HSE predicts that perovskite-type RbNbO3 (Amm2) (remark: doubtful) has a hole mass (harmonic mean over directions) of 1.629 m_e.
HSE gives Rb2SrCaAsP (Pmm2, no. 25) ((1,1) superlattice) a hole mass (harmonic mean over directions) of 1.006 m_e.